Simulation summary

YMoGe (P4/nmm) by rMS-RPBEl → total magnetic moment per atom 0.1 μB/atom
TaTi3C2N2 (P4/mmm), on the lattice of HfTi3C2N2 by MN15-L → near-Fermi-level density of states (DOS, window half-width ≈ 0.2 eV) 0.334 states/eV per atom
Sr2IrAgC (P4/mmm) by PBEsol → enthalpy of formation -0.2 eV per atom
Pt5Ge (No. 12) by r²SCAN → near-Fermi-level density of states (DOS, window half-width ≈ 0.2 eV) 0.793 states/eV per atom, polycrystalline shear modulus in the Voigt-Reuss-Hill approximation 37.92 GPa, aggregate Young's modulus Y (VRH) 107.6 GPa, Poisson's ratio from the Hill-averaged bulk and shear moduli 0.418, polycrystalline P-wave velocity 3.784 km s⁻¹, polycrystalline transverse sound velocity 1.417 km s⁻¹